{"compound": "GaSF", "space_group": "R3m, rhombohedral", "system": "at 8 GPa", "method": "CHGNet 0.3.0+D3(BJ) (machine-learned potential)", "remark": "without LO-TO splitting", "highest zone-center phonon [cm⁻¹]": 652}
{"compound": "Ba2SF2", "space_group": "P-3m1, trigonal", "method": "r²SCAN", "lowest optical phonon at the zone centre (negative if imaginary) [cm⁻¹]": 75.55, "mean lattice thermal conductivity at 300 K [W/(m K)]": 4.971, "lattice thermal conductivity across the c axis at 300 K [W/(m K)]": 4.884, "lattice thermal conductivity along the c axis at 300 K [W/(m K)]": 5.146, "mean lattice thermal conductivity at 300 K with a single isotope of each element [W/(m K)]": 4.986}